Computed values

[r²SCAN+rVV10] bare Mo(110) surface, band of the skeletal bend at CH bonded to two C and three Mo (the 2nd highest in wavenumber of 5 such; 2 modes per cell) at the reacting site after the step Pt(MeCp)Me3 → Pt(MeCp)Me2* + Me*, 1.1 nm² cell (remark: such values missed their lab check in r2SCAN+rVV10; other bonds also changed, which the equation doesn't show; the product may have lower forms): intensity-weighted centroid of the harmonic frequencies = 558 cm-1, harmonic wavenumber ν̃ of the deuterated analogue (D instead of H) = 494 cm-1
[PBEsol] aminated monoclinic HfO₂(001) with surface densities of 3.8 bridging NH₂/nm² and 3.8 bridging OH/nm², band of the wag of NH2 bonded to two Hf (2 modes per cell) at the reacting site after the step N-H* + HfCl4 → N-HfCl3* + HCl, 1.1 nm² cell (remark: such values missed their lab check in r2SCAN+rVV10; the product may have lower forms): intensity-weighted centroid of the harmonic frequencies = 770 cm-1